DFT results

A Si dangling bond (backed by three Si, a model of the Pb1 centre) near the interface of SiO2/Si(001) interface (0.6 Å into the Si from interface 2, total charge 0, reaction: Si-H + H2O → Si-OH + H2) was studied in RPBE (remark: one path at one site in one model; not checked against measurements), where its initial-state energy relative to the isolated neutral passivated site and gas-phase H2O equals 0.66 eV and its ΔETS relative to a lone neutral passivated DB and H2O gas equals 2.06 eV.
Within HISS, a Si dangling bond (backed by one Ge, one O and one Si) near the interface of HfO2/SiO2 on Si0.75Ge0.25(001) strained to Si (0.6 Å into the Si0.75Ge0.25 from interface 1, the upper (001) face of Si0.75Ge0.25 against SiO2, total charge 0, reaction: Si-H + H2O → Si-OH + H2) (remark: one path at one site in one model; the molecule starts bonded to another atom; not checked against measurements) is found to have an initial-state energy relative to the isolated neutral passivated site and gas-phase H2O of -1.59 eV.
a near-interface As dangling bond back-bonded to one Al, one Ga and one In in Al2O3/As-terminated In0.5Ga0.5As(001) (1.0 Å into the In0.5Ga0.5As from interface 2, the lower As-terminated (001) face of In0.5Ga0.5As against Al2O3, total charge 0, reaction: As-H + H2O → As-OH + H2) was studied in DFT-HSE06 (remark: one path at one site in one model; an end point may not be fully relaxed; the path dips below its start; not checked against measurements), where its initial-state energy relative to the isolated neutral passivated site and gas-phase H2O equals 0.04 eV.